Simulation summary

Mo1 Ta1 W6 in P2/m, ε_biax = +1% in the (001) plane
functional: PBE
volume: 16.4 Å³/atom

Al1 N3 Sc2 in Immm
functional: LDA
volume: 10.0 Å³/atom

Cr6 Ga6 Lu1 in P6/mmm
functional: PBE
calculated gap between filled and empty bands at the mesh's k-points, which can be wider than the band gap (0 if under 0.1 eV): 0.00 eV

F10 In1 K1 V2 in Pmma
functional: r2SCAN
largest spin moment on one atom: 1.860 μB

C1 N1 Zr2 in P4/mmm
functional: r2SCAN
density of states within about 0.2 eV of the Fermi level: 0.236 states/eV per atom
mean Fermi velocity: 8.564 10⁵ m/s

Hf1 Mg1 O5 Ti1 in Amm2, ε_biax = -3% in the (100) plane
functional: PBEsol
longest distance from Ti to its first shell of neighbours: 2.122 Å
strain normal to the (100) plane: 2.415 %

MgAl2SiO6 in P-3m1, +1.5% biaxial strain in the (0001) plane
functional: PBEsol+D3(BJ)
volume: 9.9 Å³/atom

HfSiC2 in R3m
functional: PET-MAD-S 1.6 (machine-learned potential)
shear modulus (Hill average): 62.60 GPa
Young's modulus (Hill average): 165.9 GPa
elastic constant C11: 277.7 GPa
elastic constant C12: 84.12 GPa
elastic constant C13: 92.21 GPa
elastic constant C33: 334.8 GPa